We ran PBE on HfO8TiZr2 (space group No. 8) ([100] axis strained uniaxially by +0.75%) and found that its cell parameter a is 11.28 angstrom, its b lattice parameter is 3.966 angstrom, its c is 7.902 angstrom, its mass density is 5.399 g/cm³, its mean nearest-neighbour distance is 2.017 angstrom and its smallest first-neighbour distance of oxygen is 1.922 angstrom. When Ruddlesden-Popper Fe2O6Sr3 (space group No. 139) (+2.4% biaxial strain parallel to (110)) is calculated with PET-OMat-S (machine-learned potential), the mean atomic volume is 14.9 Å3/atom. We ran PBEsol on BiMgSbSe4 (space group No. 12) (remark: doubtful: it includes the strain energy of another functional's geometry) and found that its formation energy is -0.62 eV/atom. When In3Ga3PAs5 (space group Pmm2) (+1.5% uniaxial strain along [001], other dimensions held) is calculated with PBEsol0, the computed band gap is 1.39 eV.